Computed values

CsAuS (Cmcm, orthorhombic), antimony substituting for sulfur, 1 out of 8; r²SCAN+D3(BJ)-ATM; net μ_spin per cell: 1 μ_B; largest single-site spin moment (m_max): 0.294 μ_B
Ga5AlN6 (Pmm2, orthorhombic), mercury substituting for gallium (site 1 of 3), 1 out of 20; DFT (r2SCAN) (remark: doubtful: the moment doesn't fit the electron count, so bands are partly filled on this k-mesh); net μ_spin per cell: 0.778 μ_B; largest single-site spin moment (m_max): 0.170 μ_B
Cs2As3 (Fmmm, orthorhombic), lead substituting for arsenic (site 2 of 2), 1 out of 18; PBEsol+D3(BJ) (remark: doubtful: the moment doesn't fit the electron count, so bands are partly filled on this k-mesh); net μ_spin per cell: 0.654 μ_B; largest single-site spin moment (m_max): 0.150 μ_B
MgPb3Sn2S6 (P3m1, trigonal), chlorine substituting for sulfur (site 6 of 6), 1 out of 18; DFT-PBEsol (remark: doubtful: the moment doesn't fit the electron count, so bands are partly filled on this k-mesh); net μ_spin per cell: 0.618 μ_B; largest single-site spin moment (m_max): 0.023 μ_B
MoZnInF6 (P312), neutral Mo interstitial, 27-atom cell; DFT (r2SCAN); net μ_spin per cell: 13 μ_B; largest single-site spin moment (m_max): 2.459 μ_B
A-type Y2O3 (P-3m1), Ti substituting for Y, 1 in 18; DFT (r2SCAN); net μ_spin per cell: 1 μ_B; largest single-site spin moment (m_max): 0.746 μ_B
CuBC4N4 (P-43m, cubic), bromine substituting for boron, 1 out of 4; DFT-PBEsol; net μ_spin per cell: 2 μ_B; largest single-site spin moment (m_max): 0.765 μ_B
HfNAt, oxygen substituting for nitrogen in a sheet, 1 out of 8; SOGGA (remark: doubtful); net μ_spin per cell: 0.333 μ_B; largest single-site spin moment (m_max): 0.034 μ_B
LaBiO2Te (I4mm, tetragonal), lead substituting for bismuth, 1 out of 5; PBEsol+D3(BJ) (remark: doubtful: the moment doesn't fit the electron count, so bands are partly filled on this k-mesh); net μ_spin per cell: 0.709 μ_B; largest single-site spin moment (m_max): 0.073 μ_B
tavorite VPO4F, iron substituting for vanadium, 1 out of 4; DFT (r2SCAN); net μ_spin per cell: 7 μ_B; largest single-site spin moment (m_max): 4.195 μ_B
Cu3P2O8 (R3, rhombohedral), tin substituting for phosphorus (site 1 of 2), 1 out of 4; DFT-PBEsol (remark: not the ground state); net μ_spin per cell: 3 μ_B; largest single-site spin moment (m_max): 0.568 μ_B
bcc Au, substitutional cobalt, 1 out of 32; DFT (r2SCAN) (remark: doubtful); net μ_spin per cell: 1.942 μ_B